Calculated properties

tetragonal Fe4VZr5 [P4/mmm] by r²SCAN -> V_zz(V) 3.22 ×10²¹ V/m², EFG asymmetry parameter η at the V site 0.00, absolute value of the nuclear quadrupole coupling constant of vanadium 4.05 MHz, highest V NQR frequency 0.867 MHz